Calculations on the (1 0 0) surface plane of ZrTaSiBO8 (space group I-4m2, #119) with r2SCAN yield a surface formation energy of 0.90 J/m^2.

With r2SCAN, we obtain for the (01-13) surface of Mg2HgSe3 (space group P3m1) a surface formation energy of 0.45 J/m^2.

With r2SCAN+U, we obtain for NaMo2O4 (sodium molybdenum oxide) (space group P-1, #2) a volume of 13.6 Å³ per atom.

With r2SCAN, we obtain for Cs2TiO3 (cesium titanium oxide) (space group Cmce, #64) (temperature: 300) a highest principal lattice thermal conductivity (LTC) at room temperature from an r2SCAN phonon BTE calculation of 1.62 W/(m K), an average LTC at room temperature excluding isotope scattering, from r2SCAN Boltzmann transport calculations of 0.98 W/(m K), a τ_4ph⁻¹/τ_tot⁻¹ for heat-carrying modes (r2SCAN-BTE, T = 300 K) of 21.1 %, a phonon mean-free-path at a normalised accumulated thermal conductivity of 0.5 at room temperature (Peierls–Boltzmann equation, r²SCAN) of 3.3 nm, an a-axis lattice thermal conductivity at room temperature (r2SCAN, phonon BTE) of 1.62 W/(m K) and a κL along b at room temperature (r2SCAN, phonon BTE) of 0.61 W/(m K).

With r2SCAN, we obtain for CeTaO4 (cerium tantalum oxide) (space group P21/c, #14) a mass density of 8.21 g cm⁻³, an energy relative to competing phases of 58 meV/atom and a cohesive energy of 7.31 eV per atom.

Calculations on In3AlGeSiAs4 (space group Pmn21, #31) with HSE06 yield a computed VBM–CBM gap of 1.09 eV.

With r2SCAN+rVV10, we obtain for Zn(IO3)2 (space group P21) a magnetic moment per atom of 0.00 μB per atom.

With PBEsol, with the gap widened to HSE06's, we obtain for BeGeN2 (space group P-4m2) (carriers: electrons) an ion-clamped dielectric constant (Eg increased to the HSE06 value) of 4.8 and an ε_static (Eg widened to the HSE06 value) of 9.2.

Calculations on LuTe2 (lutetium telluride) (space group P-3m1, #164) with r2SCAN+D4 yield a volume of 33.2 Å³ per atom.

With TASK, we obtain for NaLiCaMgP2 (space group P3m1, #156) an excess of the minimum direct energy gap over Eg (DFT, TASK functional) of 1.12 eV.

With r2SCAN, we obtain for Nb5TcNi2B6 (space group Cm) a mass density of 8.07 g cm⁻³, an energy relative to competing phases of 21 meV/atom, a cohesive energy of 6.76 eV per atom and a N(EF) of 0.47 per eV per atom.

Calculations on Na2MoO4 (sodium molybdenum oxide) (space group Fd-3m, #227) with r2SCAN yield a magnetic moment per atom of 0.00 μB per atom.

With r2SCAN, we obtain for TiCu3Al intermetallic (space group Cmcm, #63) a mass density of 6.79 g cm⁻³, an energy relative to competing phases of 19 meV/atom, a cohesive energy of 4.24 eV per atom and a N(EF) of 0.43 per eV per atom.

Calculations on Zn2AlO2N (space group Cmc21) with r2SCANh yield a magnetic moment per atom of 0.00 μB per atom.

With r2SCAN, intrinsic part, bands filled at 300 K, we obtain for HgPt2Se3 (space group P-3m1) (remark: two meshes differ by 41) a SHC for spin along the spin-current direction (r2SCAN) of 59 ħ/e S/cm.

With r2SCAN, we obtain for the (10-12) surface plane of NaTaTe2 (sodium tantalum telluride) (space group P63/mmc, #194) a surface formation energy of 0.39 J/m^2.